Simulation summary

Within transition-state theory on HSE06-D3(BJ)//r2SCAN+rVV10, (1,3-cyclohexadiene)(p-cymene)ruthenium adsorbed on a full inhibitor layer of (dimethylamino)trimethylsilane (bound by SiMe3(NMe2) + H* → SiC3H9* + C2H7N; 0.7 per nm²) on methyl-functionalized amorphous SiO2 (model of SiOCH) with 2.8 Si-CH3/nm² and 1.4 OH/nm² (A = 1.45 nm² per cell) (remark: not checked against measurements; one patch of a glass that a learned potential made; the slab may have a lower form; with estimated vibrations) is found to have an activation energy of non-dissociative desorption at 250 °C (Arrhenius) of 0.78 eV, a lg(k_des/s⁻¹), molecular desorption, T = 150 °C of 9.6, a lg(k_des/s⁻¹), molecular desorption, T = 250 °C of 11.4 and a lg(k_des/s⁻¹), molecular desorption, T = 350 °C of 12.6. Within rev-vdW-DF2//r2SCAN+rVV10, the reaction CH3* + H* → CH4(g) (recombinative desorption) at two neighbouring rebonded atoms at a step's foot (Si-CH3 and Si-H) on otherwise clean Si(001)-2×1 with rebonded SB steps (4.73 nm² cell) (remark: not checked against measurements; a structure isn't fully relaxed; its electronic state is in doubt; other bonds change too; the steps were kept buckled, though a level form with spins is lower in some methods) is found to have a ΔE_rxn (separated products) of 1.79 eV and a ΔE_rxn (adsorbed products, before desorption) of 1.62 eV. A Cl atom (bonded to Zr, and to Hf of the surface; Cl-Zr 2.57 Å, Cl-surface Hf 2.62 Å) of intact adsorbed ZrCl4 on a-HfO2 functionalized with OH at 6.7 groups/nm² (areal coverage of 0.84 per square nanometer) was studied in r2SCAN ΔSCF on r2SCAN+rVV10 geometries (remark: not checked against measurements; one small patch, and a learned potential made the glass; a bond of the surface opens), where its Cl 2p3/2 core-electron binding energy shift (ΔCEBE) relative to Cl bound to Zr in an isolated ZrCl4 molecule equals -2.63 eV, its Cl 2p3/2 XPS shift due to initial-state effects, relative to Zr-bound Cl in ZrCl4 vapor equals -1.47 eV and its final-state contribution to the Cl 2p3/2 core-level shift relative to Cl bonded to Zr in gas-phase ZrCl4 equals -1.16 eV. The reaction Ru(dmbd)(CO)3 → Ru(dmbd)(CO)2* + CO* (Ru(dmbd)(CO)3 = tricarbonyl(2,3-dimethylbutadiene)ruthenium) at a full inhibitor layer of ethanol (bound by EtOH → C2H5O* + ½ H2; 6.7 per nm²), less one molecule per cell, on bare TiN(100) (1.78 nm² cell, gas at 10 Pa) was studied in transition-state theory on rev-vdW-DF2//r2SCAN+rVV10 (remark: not checked against measurements; with estimated vibrations), where its log kb (base 10, backward reaction, s⁻¹) at 250 °C equals 2.6. Y_Au at the (111) intrinsic stacking fault in gold in Fm-3m was studied in r2SCAN (VASP) (remark: this method missed its lab check; no larger than its uncertainty), where its change in fault energy per 1% of sites, estimated for a dilute random solid solution equals 0.1 mJ/m². Within rev-vdW-DF2, the reaction IrCp(CO)* → Ir(CO)* + (Cp)* on Al/Ir-terminated IrAl(110) (remark: this method missed its lab check) is found to have a transition-state energy relative to the adsorbed reactant of 1.00 eV. Within r2SCAN+rVV10, the reaction HfCp(NMe2)3 → C11H22HfN3* + H* (by C-H scission; HfCp(NMe2)3 = (cyclopentadienyl)tris(dimethylamido)hafnium) at a full inhibitor layer of butanethiol (bound by BuSH → C4H9S* + ½ H2; 5.7 per nm²), less one molecule per cell, on clean Ru(0001) surface (A = 1.57 nm² per cell) (remark: not checked against measurements; a higher saddle may lie on the way; an unconfirmed saddle) is found to have a ΔE‡ relative to the separated reactants of 1.77 eV, an activation barrier relative to the adsorbed state of 2.51 eV and a ΔETS, inhibited minus uninhibited surface, each at its best site of 4.82 eV. the gas-phase ligand exchange MoF6 + AlH3 → MoHF5 + AlH2F was studied in r2SCAN-D4//ωB97X-D3(BJ) (remark: not checked against measurements), where its singlet TS enthalpy at 298 K with respect to the isolated reactants (step 2 of 2) equals -89.1 kJ/mol. Al on Zr's site in HfZrO4 in Pc (polar orthorhombic phase, Hf and Zr in alternate (001) planes, charge 0, spin 1/2, about C1 symmetry, nucleus: Zr with 7 O at 2.00 to 2.47 Å, 2.47 Å from the atom with the most spin) was studied in HSE (remark: a lower, rearranged state exists), where its quadrupole interaction constant eQV_zz/h for zirconium-91 equals -39.8 MHz, its asymmetry parameter η equals 0.65, its net spin within the atom's Voronoi cell equals -0.008 electrons, its s-orbital spin population in the atom's PAW sphere equals -0.001 electrons and its Nd↑ − Nd↓ in the atom's PAW sphere equals -0.005 electrons. Within r2SCAN+rVV10, Sn(NMe2)4 adsorbed on Si0.5Ge0.5(100), with OH on each dimer's Si and H on its Ge, on alternate sides of the row (not dissociated, surface concentration 0.82E14 cm-2) (remark: one random arrangement of the alloy; at best metastable, as a reacted form is lower in r2SCAN+rVV10) is found to have an adsorbate net charge from Bader analysis of 0.11 e and an adsorption-induced vacuum level shift of -0.57 eV. Within transition-state theory on rev-vdW-DF2//r2SCAN+rVV10, the reaction O-H* + Ru(acac)3 → O-Ru(acac)2* + Hacac (Ru(acac)3 = tris(acetylacetonato)ruthenium) on amorphous MoO3 with 4.1 × 10¹⁴ OH/cm² (model of Mo native oxide) (supercell area 1.46 nm², p_gas = 10 Pa) (remark: this method missed its lab check on sticking probabilities; an electron probably moves on adsorption; an upper limit; from a constrained structure, not a true saddle; one patch of a glass that a learned potential made; the adsorbed molecule is an ion; with estimated vibrations) is found to have a log10 of the net turnover frequency in s⁻¹ at 150 °C, neglecting competing reactions of -0.6, a log10 of the net turnover frequency in s⁻¹ at 250 °C, neglecting competing reactions of -0.7, a log10 of the net turnover frequency in s⁻¹ at 350 °C, neglecting competing reactions of -1.5 and a log10 of the net turnover frequency in s⁻¹ at 450 °C, neglecting competing reactions of -2.0. The point defect Fe_i in bixbyite indium(III) oxide (charge state +3, 5 unpaired electrons, free-carrier scattering neglected, defect concentration 1 × 10²⁰ cm⁻³) was studied in PBEsol (partly with r2SCAN force constants) + T-matrix and Boltzmann transport (remark: the same calculation in r2SCAN missed its lab check on dopants that give free carriers; the defect's scattering is probably a little low; leaves out scattering by the defect's spin or reorientation; rough, as an atom is too loosely held to be harmonic), where its average defect scattering rate of 0.5 THz phonons from the force-constant difference alone equals 3.1 ns⁻¹, its average defect scattering rate of 1 THz phonons from the force-constant difference alone equals 340 ns⁻¹, its average defect scattering rate of 1.5 THz phonons from the force-constant difference alone equals 150 ns⁻¹, its average defect scattering rate of 2 THz phonons from the force-constant difference alone equals 93 ns⁻¹, its average defect scattering rate of 3 THz phonons from the force-constant difference alone equals 160 ns⁻¹ and its average defect scattering rate of 4 THz phonons from the force-constant difference alone equals 140 ns⁻¹. the reaction MoCpN* → MoN* + (Cp)* on Mo(111) was studied in harmonic transition-state theory on optB88-vdW//rev-vdW-DF2 (remark: the same calculation in rev-vdW-DF2 missed its lab check on barriers; DFT didn't follow the whole path), where its log10 kf(200 °C) in s⁻¹ equals 3.3, its log10 kf(300 °C) in s⁻¹ equals 5.0, its log10 kf(400 °C) in s⁻¹ equals 6.2 and its 300 °C reverse rate constant per site at unit coverages, log10(k/s⁻¹) equals 8.3. Within HSE06 (partly with r2SCAN force constants) + T-matrix and Boltzmann transport, the point defect Sb_Mg in periclase (magnesia) (defect charge +3, concentration 1e20 cm⁻³, carrier-phonon scattering not included) (remark: the same calculation in r2SCAN missed its lab check on dopants that give free carriers; the defect's scattering is probably a little low) is found to have a mean phonon relaxation rate due to defect scattering at 2 THz of 2.5 ns⁻¹, a mean phonon relaxation rate due to defect scattering at 3 THz of 18 ns⁻¹, a mean phonon relaxation rate due to defect scattering at 4 THz of 140 ns⁻¹, a mean phonon relaxation rate due to defect scattering at 6 THz of 180 ns⁻¹, a mean phonon relaxation rate due to defect scattering at 8 THz of 160 ns⁻¹ and a mean phonon relaxation rate due to defect scattering at 12 THz of 230 ns⁻¹. Within r²SCAN, a Ga atom (bonded to 4 O; 3.91 Å from the defect) at an O vacancy holding one H (charge +1; as H on metal; the missing O was bonded to 3 In; nearest metals In at 2.0 Å, In at 2.0 Å, In at 2.2 Å, Ga at 3.5 Å and Zn at 3.7 Å) in non-crystalline In–Ga–Zn oxide with [In]:[Ga]:[Zn] = 3:1:2 (remark: such values missed their lab check; a learned potential made the glass) is found to have a quadrupole interaction constant C_Q of the ⁷¹Ga nucleus of -16.8 MHz and an electric field gradient asymmetry parameter of 0.09. Within LAK on r2SCAN geometries, an O atom (bonded to 3 In and 1 Ga; 2.68 Å from the defect) at an O vacancy holding one H (charge +1; as H on metal; the missing O was bonded to 1 In and 2 Ga; nearest metals Ga at 1.8 Å, In at 2.0 Å, Ga at 2.7 Å, Zn at 3.2 Å and In at 3.3 Å) in non-crystalline In–Ga–Zn oxide with [In]:[Ga]:[Zn] = 2:1:1 (remark: such values missed their lab check; a learned potential made the glass; the sign means little, as η is near 1) is found to have a ¹⁷O quadrupole coupling constant (C_Q) of -3.10 MHz. An In atom (bonded to 5 O; 3.57 Å from the defect) at an O vacancy holding one H (charge +1; as H on metal; the missing O was bonded to 1 In and 3 Ga; nearest metals Ga at 2.0 Å, In at 2.3 Å, Ga at 2.4 Å, Ga at 2.9 Å and In at 3.6 Å) in amorphous In-Ga mixed oxide with a molar In-to-Ga ratio of 1:5 was studied in HSE06 on r2SCAN geometries (remark: such values missed their lab check, which had only other elements; a learned potential made the glass), where its ¹¹⁵In C_Q equals -160 MHz. Within LAK on r2SCAN geometries, a Ga atom (bonded to 4 O at 1.81 to 1.87 Å) in low-density amorphous InGaZnO4 (5.24 g/cm³) (melt-quench model no. 8, without defects) (remark: such values missed their lab check; a learned potential made the glass) is found to have a quadrupole interaction constant C_Q of the ⁷¹Ga nucleus of 16.5 MHz. the aqueous equilibrium [Co(H2O)6]³⁺ + C2H3N3 ⇌ [Co(C2H3N3)(H2O)5]³⁺ + H2O (ligand, in any protonation state: 1,2,4-triazole) was studied in DLPNO-CCSD(T)/CBS//B3LYP-D4 plus ωB97M-V/SMD solvation with no outer waters (remark: the same calculation in ωB97M-V/SMD missed its lab check; the method's mean absolute error on like measurements is 9.5 log units), where its log10 K_assoc at T = 25 °C equals 8.3. F on O's site in amorphous In-Ga-Zn oxide (In:Ga:Zn = 2:1:3) (at an O site originally bonded to Zn at 1.85 Å, Zn at 2.10 Å, In at 2.15 Å, Fermi level at the conduction band minimum, against ½F2 and ½O2) was studied in HSE (remark: a learned potential made the glass; not checked against measurements; one site in one model), where its formation energy in charge state +1 equals -1.94 eV. Within harmonic transition-state theory on r2SCAN+rVV10//rev-vdW-DF2, the reaction CHCCH* → CHC* + CH* on Cu(111) (remark: the same calculation in rev-vdW-DF2 missed its lab check on barriers) is found to have a log10 kf(200 °C) in s⁻¹ of -5.1, a log10 kf(300 °C) in s⁻¹ of -1.9, a log10 kf(400 °C) in s⁻¹ of 0.4 and a 300 °C reverse rate constant per site at unit coverages, log10(k/s⁻¹) of 6.0. Within r²SCAN, an extra Mo atom in PSG with P:Si = 1:8 (charge state +2, ground-state site in each structural model, averaged over models) (remark: this method missed its lab check; the glass is a bond-switching model) is found to have a NN distance around Mo of 2.07 angstrom. the gas-phase reaction GaCl2(NEt2) → GaHCl2 + EtN=CHMe was studied in transition-state theory on CCSD(T)//PBE0-D3(BJ) (remark: not checked against measurements), where its lg(k∞/s⁻¹) at T = 200 °C equals -5.2, its lg(k∞/s⁻¹) at T = 300 °C equals -2.0 and its lg(k∞/s⁻¹) at T = 400 °C equals 0.4. wurtzite-type GaN with zinc substituted on 6.25% and molybdenum on 2.08% of the cation sites (stress-free, Ga44Zn3MoN48 SQS supercell, one configuration) was studied in r2SCAN+rVV10, where its mean BEC of Ga perpendicular to c equals 2.67 e, its average cc component of the Born effective charge tensor of Ga equals 2.80 e, its mean BEC of Zn perpendicular to c equals 1.91 e, its average cc component of the Born effective charge tensor of Zn equals 2.03 e, its mean BEC of Mo perpendicular to c equals 3.43 e and its average cc component of the Born effective charge tensor of Mo equals 4.59 e. Within r2SCAN + spin-orbit coupling, Laves phase CsBi2 (relaxed using the r2SCAN functional) (remark: without dispersion, so weakly bound layers or chains may lie too far apart) is found to have a ballistic conductance per unit area across the (001) plane of 0.330 ×10¹⁵ S/m², a ballistic conductance per unit area across the (110) plane of 0.334 ×10¹⁵ S/m² and a ballistic conductance per unit area across the (111) plane of 0.316 ×10¹⁵ S/m². A surface Ta atom (bonded to 10 Ta, and to O of the adsorbate; level with the adsorbate-free surface's top heavy atom; one of 2 alike) beside reacted MeOH (split into CH3O (on Ta) and H (on Ta)) on clean Ta(110) surface (areal coverage of 0.81 per square nanometer) was studied in r2SCAN on r2SCAN+rVV10 geometries (remark: other products may be lower), where its Ta Bader charge (ground state) equals 0.15 e, its QTAIM charge of Ta in the presence of the core hole, including the hole's charge equals -0.54 e and its range of initial-state Ta 4f7/2 core-level shifts among like atoms (max − min) equals 0.18 eV. An O atom (bonded to 3 In and 1 Zn; 3.01 Å from the defect) at interstitial H (charge -1; as H on metal; nearest metals In at 1.8 Å, In at 2.1 Å, In at 2.7 Å, Zn at 3.1 Å and Zn at 3.4 Å) in amorphous In-Zn mixed oxide with a molar In-to-Zn ratio of 2:1 was studied in HSE06 on r2SCAN geometries (remark: such values missed their lab check; a learned potential made the glass; usually not the lowest form at this charge), where its ¹⁷O quadrupole coupling constant (C_Q) equals -2.62 MHz. Within r²SCAN, polar orthorhombic (Pca21) Hf0.5Zr0.5O2 with Al on 6.25% of the cation sites and compensating vacancies on 1.56% of the O sites ((001) film at -2% biaxial strain, one quasi-random Hf15Zr15Al2O63 cell, single domain, axis 1 the long one and 3 along the polarization as counted from fluorite) (remark: not checked against measurements) is found to have an elastic tensor component C44 of 70 GPa, an elastic tensor component C55 of 69 GPa and an elastic tensor component C66 of 117 GPa. a lone yttrium (Y) atom on free-standing monolayer hexagonal BN with a single B vacancy whose 3 surrounding atoms are O-substituted (saddle-point geometry for through-sheet diffusion) was studied in r2SCAN+rVV10, where its distance of the atom from the monolayer mid-plane equals 0.61 angstrom, its Bader partial charge of yttrium equals 1.55 e, its m_Hirshfeld(Y) equals 0.78 μ_B, its spin moment of the whole cell (N↑ − N↓) equals 1 μ_B, its shortest Y-N distance equals 2.21 angstrom and its shortest Y-O distance equals 2.24 angstrom. An In atom (bonded to 6 O; 2.72 Å from the defect) at interstitial H (charge -1; as a hydroxyl; nearest metals Zn at 2.4 Å, Zn at 2.5 Å, In at 2.7 Å, Zn at 2.9 Å and Zn at 3.3 Å) in non-crystalline In–Ga–Zn oxide with [In]:[Ga]:[Zn] = 5:1:6 was studied in LAK on r2SCAN geometries (remark: such values missed their lab check, which had only other elements; a learned potential made the glass; it may ionize in a larger cell; metals trap two of the electrons, and in HSE06 such forms are almost never as stable as charge +1), where its ¹¹⁵In C_Q equals -142 MHz. Within RPBE on rescaled PBEsol geometries, the step along [010] on the Al-ended (100) surface of NiAl in Pm-3m (unreconstructed, one layer high, from the vicinal (501) surface with terraces 14.3 Å wide, lowest-energy edge termination in PBEsol at midway chemical potentials, whose least coordinated atom is Al with 8 neighbours, with 0.5 fewer Al atoms per period than the crystal and its terraces would have) (remark: such dipoles came out smaller than the few measured ones) is found to have a step-edge dipole p_step per unit cell along the step (positive if the work function drops) of -0.148 D. the reaction Sc(cyclo[CCHCHCHCH])* → Sc* + cyclo[CCHCHCHCH]* on Al/Sc-terminated Al3Sc(111) precovered with 13.8 Al per nm² (in-plane cell area 1.16 nm²) was studied in harmonic transition-state theory on rev-vdW-DF2 (remark: this method missed its lab check on clean surfaces' barriers; DFT didn't follow the whole path), where its 300 °C reverse rate constant per site at unit coverages, log10(k/s⁻¹) equals 9.4.